Computed values

Ga(SO$_{4}$)F (#15)
functional: DFT-r2SCAN
root-mean-square displacement of Ga along one axis at 0 K: 0.037 angstrom
root-mean-square displacement of S along one axis at 0 K: 0.039 angstrom
root-mean-square displacement of O along one axis at 0 K: 0.059 angstrom
root-mean-square displacement of F along one axis at 0 K: 0.060 angstrom

Sr$_{2}$CaSe$_{3}$ (#164)
functional: r2SCAN+rVV10
specific heat at constant volume at 298 K: 0.319 kJ/(kg K)

SrCuScSe$_{2}$S (#63)
functional: r2SCAN + spin-orbit coupling
remark: The undoped crystal's own electrons and holes change the coefficient by 10 μV/K or more up to 10¹⁸ per cm³ at 900 K, and the second set's often at heavier doping and lower temperature too. Those values hang on the gap, and on giving electrons and holes the same relaxation time. r2SCAN usually makes a gap too narrow. HSE06 gives these bands a gap of 1.57 eV
intrinsic Seebeck coefficient at 600 K: -56 μV K⁻¹
intrinsic Seebeck coefficient at 900 K: -77 μV K⁻¹

KCrP$_{2}$S$_{7}$ (#5)
functional: r2SCAN and HSE06
high-frequency dielectric constant: 4.63
ionic dielectric constant ε$_{ion}$: 4.99
optical refractive index: 2.15
optical birefringence: 0.432
sub-bandgap reflectance: 0.134
electronic polarizability: 34.6 Å³ per formula unit

Cd$_{7}$ZnTe$_{8}$ (#216)
functional: r2SCAN+rVV10 and r2SCAN
effective LO phonon energy ħω_LO: 21 meV

MgZnSi2P4 (I-4), at 300 K
functional: DFT-r2SCAN
50% quantile of the κ$_{L}$-weighted phonon frequency distribution: 54 cm-1
90% quantile of the κ$_{L}$-weighted phonon frequency distribution: 145 cm-1

LaMg$_{2}$Ni (#63)
functional: DFT-r2SCAN
mean La on-site force constant: 67 N/m
mean Mg on-site force constant: 69 N/m
mean Ni on-site force constant: 44 N/m

Ba$_{3}$SrSn$_{4}$O$_{12}$ (#47)
functional: DFT-r2SCAN
remark: without LO-TO splitting
top zone-centre optical mode: 764 cm-1

La2ZnSnS5 (Cmc21)
functional: HSE06 + spin-orbit coupling
undoped thermopower at 600 K with ∇T along a: -361 μV K⁻¹
undoped thermopower at 900 K with ∇T along a: -342 μV K⁻¹
undoped b-axis Seebeck coefficient at 600 K: 196 μV K⁻¹
undoped b-axis Seebeck coefficient at 900 K: 176 μV K⁻¹
Seebeck coefficient along c at zero doping and T = 600 K: 84 μV K⁻¹
Seebeck coefficient along c at zero doping and T = 900 K: -17 μV K⁻¹

HgMoO$_{4}$ (#15), at a temperature of 600 K
functional: DFT-r2SCAN
median velocity of phonons carrying heat along the best-conducting direction: 1.7 km/s
median lifetime of heat-carrying phonons along the direction of highest thermal conductivity: 4.3 ps

ScTaS$_{4}$ (#10), conduction electrons
functional: HSE06 + spin-orbit coupling
Seebeck coefficient S at T = 300 K and doping concentration 1e+18 cm⁻³: -522 μV K⁻¹
Seebeck coefficient S at T = 300 K and doping concentration 1e+19 cm⁻³: -329 μV K⁻¹
Seebeck coefficient S at T = 300 K and doping concentration 1e+20 cm⁻³: -169 μV K⁻¹
Seebeck coefficient S at T = 300 K and doping concentration 1e+21 cm⁻³: -44 μV K⁻¹

YInSeS (P-6m2)
functional: DFT-r2SCAN
remark: signs depend on the cell's orientation
second-harmonic generation coefficient d22: 10.1 pm/V